First-principles data

formula; space group; system; functional; result; measured
ordered Ba0.5Sr0.5Hf0.5Zr0.5O3; Pmmm, No. 47; -; DFT (PBEsol); "lattice constant a 4.142 Å; b 5.860 Å; unit cell dimension c 5.862 Å; ρ_calc 6.894 g/cc; ⟨dNN⟩ 2.239 Å; shortest O–neighbor distance in the first coordination shell 2.066 Å"; -
ordered Hf0.5Ti0.5O2; P2_1/c, No. 14; -; HSEsol; computed VBM–CBM gap 3.7 eV; Hf0.5Ti0.5O2 (orthorhombic, Pbcn): optical gap 3.42 eV (nanostructure, nanocrystalline sputtered film, allowed indirect transition, optical transmission)
layered perovskite SRO214; I4/mmm, No. 139; +2% strain applied along the [100] axis; PET-OMat-S (machine-learned potential); "E_strain 2.664 meV/atom; uniaxial tensile stress (negative in compression) 3.105 GPa"; -
TiZrCu; I4mm, No. 107; -; WC; "mean density of states in a window of roughly ±0.2 eV centred on EF 0.603 states/eV per atom; ⟨vF⟩ 3.498 10⁵ m/s"; -